Computed values

hexagonal HgAl₂S₂ (space group P-6m2), carriers: electrons, per-atom: 0.05; r2SCAN; superconducting temperature with 0.05 electrons per atom in r2SCAN 7.7 K; superconducting temperature by anisotropic theory with 0.05 electrons per atom in r2SCAN 8.7 K; electron-phonon coupling λ with 0.05 electrons per atom in r2SCAN 0.75; logarithmic mean energy of the phonons that couple with 0.05 electrons per atom in r2SCAN 17.5 meV
hexagonal HgGa₂S₂ (space group P-6m2), carriers: electrons, per-atom: 0.05; r2SCAN; superconducting temperature with 0.05 electrons per atom in r2SCAN 8.2 K; superconducting temperature by anisotropic theory with 0.05 electrons per atom in r2SCAN 8.5 K; electron-phonon coupling λ with 0.05 electrons per atom in r2SCAN 0.93; logarithmic mean energy of the phonons that couple with 0.05 electrons per atom in r2SCAN 11.7 meV
orthorhombic GaOCl (gallium oxide chloride) (space group Pca2₁), carriers: electrons, per-atom: 0.05; r2SCAN; superconducting temperature with 0.05 electrons per atom in r2SCAN 0.0 K; superconducting temperature by anisotropic theory with 0.05 electrons per atom in r2SCAN 0.0 K; electron-phonon coupling λ with 0.05 electrons per atom in r2SCAN 0.28; logarithmic mean energy of the phonons that couple with 0.05 electrons per atom in r2SCAN 20.7 meV
hexagonal Na₂TaNbO₄ (space group P-6m2), carriers: electrons, per-atom: 0.05; r2SCAN; superconducting temperature with 0.05 electrons per atom in r2SCAN 12.6 K; superconducting temperature by anisotropic theory with 0.05 electrons per atom in r2SCAN 14.0 K; electron-phonon coupling λ with 0.05 electrons per atom in r2SCAN 1.04; logarithmic mean energy of the phonons that couple with 0.05 electrons per atom in r2SCAN 14.5 meV
HgNbHS2 (space group P-6m2), carriers: electrons, per-atom: 0.05; r2SCAN; superconducting temperature with 0.05 electrons per atom in r2SCAN 8.8 K; superconducting temperature by anisotropic theory with 0.05 electrons per atom in r2SCAN 12.9 K; electron-phonon coupling λ with 0.05 electrons per atom in r2SCAN 0.76; logarithmic mean energy of the phonons that couple with 0.05 electrons per atom in r2SCAN 19.2 meV
rhombohedral SrPb₂CdO₆ (space group R3), carriers: electrons, per-atom: 0.05; r2SCAN; superconducting temperature with 0.05 electrons per atom in r2SCAN 1.1 K; superconducting temperature by anisotropic theory with 0.05 electrons per atom in r2SCAN 1.2 K; electron-phonon coupling λ with 0.05 electrons per atom in r2SCAN 0.42; logarithmic mean energy of the phonons that couple with 0.05 electrons per atom in r2SCAN 21.5 meV
BSe (space group R3m), carriers: electrons, per-atom: 0.05; r2SCAN; superconducting temperature with 0.05 electrons per atom in r2SCAN 23.1 K; superconducting temperature by anisotropic theory with 0.05 electrons per atom in r2SCAN 24.7 K; electron-phonon coupling λ with 0.05 electrons per atom in r2SCAN 0.88; logarithmic mean energy of the phonons that couple with 0.05 electrons per atom in r2SCAN 34.5 meV
orthorhombic GaTeI (space group Pmn2₁), carriers: electrons, per-atom: 0.05; r2SCAN; superconducting temperature with 0.05 electrons per atom in r2SCAN 13.7 K; superconducting temperature by anisotropic theory with 0.05 electrons per atom in r2SCAN 13.5 K; electron-phonon coupling λ with 0.05 electrons per atom in r2SCAN 3.06; logarithmic mean energy of the phonons that couple with 0.05 electrons per atom in r2SCAN 4.6 meV
LiCa4AlAs4 (space group P21), carriers: electrons, per-atom: 0.05; r2SCAN; superconducting temperature with 0.05 electrons per atom in r2SCAN 0.3 K; superconducting temperature by anisotropic theory with 0.05 electrons per atom in r2SCAN 0.3 K; electron-phonon coupling λ with 0.05 electrons per atom in r2SCAN 0.35; logarithmic mean energy of the phonons that couple with 0.05 electrons per atom in r2SCAN 15.5 meV